First-principles data

Task: estimate the RPBE on rescaled r²SCAN geometries result for a free-standing (110) nanofilm (thickness 1.06 nm) of cubic IrAl (Pm3̄m) (slab of 5 atomic layers, ordered O adlayer (7.9 atoms/nm²) on the top surface, 300 K, transport along [11̄0]) (remark: not checked against measurements).
Answer: ballistic conductance per unit width 4.03 G₀/nm, specific ballistic conductance G_b/A 0.291 ×10¹⁵ S/m², ballistic conductance per unit area relative to bulk 0.907, fraction of bulk conductivity at the same constant scattering time 0.588 and ballistic conductance ratio G/G_clean (same crystallographic direction) 0.552

Q: What does r²SCAN+rVV10 give for acetone adsorbed on bare Rh(111) (adsorbed without dissociation, 1.01/nm²)?
A: The E_def(surface) is 0.12 eV, the molecular deformation energy on adsorption is 1.88 eV, the ΔE_int of the deformed adsorbate and slab is -3.19 eV and the nonlocal dispersion component of E_ads is -0.48 eV.